First-principles data

Within MS2, HfZrTi4N6 in #8 (remark: doubtful: it includes the strain energy of another functional's geometry) is found to have an alloy formation enthalpy from the C2/m parent compounds HfTi2N3 and ZrTi2N3 of 0.750 meV/atom.
Within PBEsol, the (001) surface of Hf2CoN2 in I4/mmm (5.8 Å film) is found to have a work function Φ of 3.22 eV.
Ti3Ta2C4 in #12 was studied in HSE06 (remark: doubtful: it includes the strain energy of another functional's geometry), where its E_form equals -0.94 eV atom⁻¹.
The neutral V_{Ru} defect in ordered RuGe0.5Sn0.5 in #123 (32-atom host supercell) was studied in PBEsol, where its density of states within about 0.4 eV of the Fermi energy equals 0.364 states/eV per atom.
The (001) surface of NbRuP in Pnma (3.6 Å film) was studied in r2SCAN+D3(BJ)-ATM, where its surface formation energy equals 2.77 J/m^2.
The Au_{Pt} defect (next to 12 Pt) in Ru2Pt3 in #166 (1/21 substitution) was studied in r2SCAN+SOC, where its density of states within about 0.4 eV of the Fermi energy equals 0.992 states/eV per atom.
Within optB88-vdW, Fe2Co3Ir7 in Cmmm is found to have a net spin moment of 0.66 μ_B/atom.
Within HSEsol, Zn2SnGeAs4 in I-4 is found to have a conduction-band effective mass of 0.05 m0.